Simulation summary

Co substituting for Al at the coincidence interface of CoAl(110) with Si-terminated 3C-SiC(111), ground-state site, one antisite per 0.90 nm² of interface, 8:11 surface-cell match, rotation angle 12.4°, SiC under 3.1% and -3.3% in-plane strain | r2SCAN (remark: an idealized interface, with no sites tried inside the SiC; the host has moments that may be an artifact; the interface was relaxed in a higher electronic state) | shortest Co-Si interatomic distance around the antisite: 2.28 angstrom | shortest Co-Co bond length at the antisite atom: 2.39 angstrom | shortest Co-Al interatomic distance around the antisite: 2.75 angstrom | Bader charge of the antisite Co atom: -0.32 e | Hirshfeld magnetic moment of the Co antisite: 1.61 μB | Voronoi cell volume of the Co antisite atom: 11.8 Å^3
Co substituting for Si at the Σ9 (221)[1-10] symmetric tilt grain boundary in fluorite CoSi2, most stable site, one antisite atom per 1.27 nm² | r2SCAN (remark: a lower, rearranged form isn't counted) | shortest Co-Si interatomic distance around the antisite: 2.31 angstrom | shortest Co-Co bond length at the antisite atom: 2.60 angstrom | Bader charge of the antisite Co atom: 0.05 e | Hirshfeld magnetic moment of the Co antisite: 1.07 μB | Voronoi cell volume of the Co antisite atom: 11.9 Å^3